Simulation summary

r²SCAN+rVV10 run on α-BaZrF₆ finished: elongation ratio of the Wulff shape = 1.14, Wulff shape flatness = 1.1, Wulff area ratio A_{hkl}/A_total for the dominant form = 28 %, weighted surface energy of the Wulff shape = 0.553 J m-2, nanoparticle formation energy (size 5 nm) = -4.159 eV/atom, degree of sphericity of the equilibrium crystal habit = 0.94
r²SCAN+rVV10 run on ε-TiO finished: elongation ratio of the Wulff shape = 1, Wulff shape flatness = 1.143, Wulff area ratio A_{hkl}/A_total for the dominant form = 57 %, weighted surface energy of the Wulff shape = 2.06 J m-2, nanoparticle formation energy (size 5 nm) = -2.701 eV/atom, degree of sphericity of the equilibrium crystal habit = 0.93
r2SCAN run on Mn2Si (I4/mmm) finished: elongation ratio of the Wulff shape = 1.07, Wulff shape flatness = 1, weighted surface energy of the Wulff shape = 1.535 J m-2, nanoparticle formation energy (size 5 nm) = -0.056 eV/atom, degree of sphericity of the equilibrium crystal habit = 0.92
r2SCAN run on Ta4Co5 (I4/mmm) finished: elongation ratio of the Wulff shape = 1, Wulff shape flatness = 1.01, Wulff area ratio A_{hkl}/A_total for the dominant form = 52 %, weighted surface energy of the Wulff shape = 2.68 J m-2, nanoparticle formation energy (size 5 nm) = 0.235 eV/atom, degree of sphericity of the equilibrium crystal habit = 0.95
r2SCAN run on eta-Nb₃Cr₃C finished: elongation ratio of the Wulff shape = 1, Wulff shape flatness = 1, weighted surface energy of the Wulff shape = 3.00 J m-2, nanoparticle formation energy (size 5 nm) = 0.203 eV/atom, degree of sphericity of the equilibrium crystal habit = 0.96
r2SCAN run on orthorhombic FeB₄ (Pnnm, No. 58) finished: elongation ratio of the Wulff shape = 1.26, Wulff shape flatness = 1.1, Wulff area ratio A_{hkl}/A_total for the dominant form = 38 %, weighted surface energy of the Wulff shape = 2.152 J m-2, nanoparticle formation energy (size 5 nm) = 0.031 eV/atom, degree of sphericity of the equilibrium crystal habit = 0.93
r2SCAN run on orthorhombic Y₄HgS₂ (Cmcm, No. 63) finished: elongation ratio of the Wulff shape = 1.09, Wulff shape flatness = 1.02, Wulff area ratio A_{hkl}/A_total for the dominant form = 51 %, weighted surface energy of the Wulff shape = 0.983 J m-2, nanoparticle formation energy (size 5 nm) = -1.322 eV/atom, degree of sphericity of the equilibrium crystal habit = 0.90
r²SCAN+rVV10 run on monoclinic Ba₃IrIn (P2₁/c, No. 14) (remark: with most of the surface rearranged) finished: elongation ratio of the Wulff shape = 1.16, Wulff shape flatness = 1.018, Wulff area ratio A_{hkl}/A_total for the dominant form = 36 %, weighted surface energy of the Wulff shape = 0.50 J m-2, nanoparticle formation energy (size 5 nm) = -0.163 eV/atom, degree of sphericity of the equilibrium crystal habit = 0.91
r2SCAN run on rhombohedral Gd₂Co₇ finished: elongation ratio of the Wulff shape = 1, Wulff shape flatness = 1.06, Wulff area ratio A_{hkl}/A_total for the dominant form = 26 %, weighted surface energy of the Wulff shape = 1.687 J m-2, nanoparticle formation energy (size 5 nm) = 0.117 eV/atom, degree of sphericity of the equilibrium crystal habit = 0.95
r2SCAN run on Ti2NbC3 (Pnma) finished: elongation ratio of the Wulff shape = 1.02, Wulff shape flatness = 1, Wulff area ratio A_{hkl}/A_total for the dominant form = 67 %, weighted surface energy of the Wulff shape = 1.64 J m-2, nanoparticle formation energy (size 5 nm) = -0.740 eV/atom, degree of sphericity of the equilibrium crystal habit = 0.81
r2SCAN run on hexagonal HfPtAl (P6̄2c, No. 190) finished: elongation ratio of the Wulff shape = 1, Wulff shape flatness = 1.124, Wulff area ratio A_{hkl}/A_total for the dominant form = 44 %, weighted surface energy of the Wulff shape = 1.98 J m-2, nanoparticle formation energy (size 5 nm) = -0.851 eV/atom, degree of sphericity of the equilibrium crystal habit = 0.96
r2SCAN run on monoclinic Rb₂Cd₂TeO₆ (C2/m, No. 12) finished: elongation ratio of the Wulff shape = 1.22, Wulff shape flatness = 1.34, Wulff area ratio A_{hkl}/A_total for the dominant form = 35 %, weighted surface energy of the Wulff shape = 0.51 J m-2, nanoparticle formation energy (size 5 nm) = -1.400 eV/atom, degree of sphericity of the equilibrium crystal habit = 0.884